Computed values

Q: What does r²SCAN+rVV10 give for a substrate-free HfO2 film with a thickness of 6 cation layers, cut parallel to the (001) plane of the polar Pca21 crystal (polar axis ∥ c, per 1×2 cell (52 Å²): 2 adsorbed OH⁻ (+P face), 2 adsorbed H⁺ (−P face), 1 Zr_Hf (outermost cation layer, −P face)) (remark: this method missed its lab check)?
A: The segregation energy from the film's middle (negative if favorable) is -0.144 eV per Zr.

Task: estimate the HSE06 on r²SCAN geometries result for an O atom (bonded to 2 In, 1 Ga and 1 Zn; 3.64 Å from the defect) at interstitial H (charge -1; as a hydroxyl; nearest metals Zn at 2.4 Å, Ga at 2.4 Å, Ga at 2.5 Å, Ga at 2.6 Å and In at 2.7 Å) in amorphous InGaZnO4 with a low mass density of 5.53 g cm⁻³ (remark: such values missed their lab check; a learned potential made the glass; metals trap two of the electrons, and in HSE06 such forms are almost never as stable as charge +1; includes a lasting rearrangement of the glass).
Answer: electric quadrupole coupling constant C_Q of the O-17 nucleus 2.86 MHz

Task: estimate the ωB97M-V//ωB97X-D3(BJ) result for dissociative electron attachment to gas-phase BF(OH)2 producing BF(OH)⁻ and OH (remark: not checked against measurements).
Answer: thermodynamic threshold energy at 0 K 5.52 eV

Q: What does optB88-vdW//ωB97M-V give for the gas-phase reaction AlH2F → AlF + H2 (remark: the same calculation in ωB97M-V missed its lab check on main-group barriers)?
A: The activation enthalpy of an individual reaction step at 298 K is 311.9 kJ mol⁻¹.